{"formula": "Pb2ZrTiO6", "sg": "R3m", "case": "interstitial Mo", "xc": "DFT (r2SCAN)", "remark": "the spin is unsure; a lower state may be missing; this charge state isn't settled", "Mo local moment for q = +5 (PAW sphere) [μ_B]": 0.74, "Mo local moment for q = +4 (PAW sphere) [μ_B]": 1.52, "Mo local moment for q = +3 (PAW sphere) [μ_B]": 2.25, "Mo local moment for q = +2 (PAW sphere) [μ_B]": 2.67, "Mo local moment for q = +1 (PAW sphere) [μ_B]": 2.17, "Mo local moment for q = 0 (PAW sphere) [μ_B]": 1.39}
{"formula": "ferroelectric NbLiO3", "case": "Mo at an interstitial site", "xc": "DFT (r2SCAN)", "remark": "the spin is unsure; a lower state may be missing; the guest may have taken a host atom's site", "Mo local moment for q = +3 (PAW sphere) [μ_B]": 2.23}
{"formula": "monoclinic HfO2", "case": "substitutional Mo impurity at the Hf site", "xc": "DFT (r2SCAN)", "remark": "the spin is unsure", "Mo local moment for q = 0 (PAW sphere) [μ_B]": 1.68, "Mo local moment for q = -1 (PAW sphere) [μ_B]": 2.52}
{"formula": "YAG (Al5Y3O12)", "case": "substitutional Mo impurity at the Y site", "xc": "DFT (r2SCAN)", "remark": "the spin is unsure", "Mo local moment for q = +1 (PAW sphere) [μ_B]": 1.76, "Mo local moment for q = 0 (PAW sphere) [μ_B]": 2.61}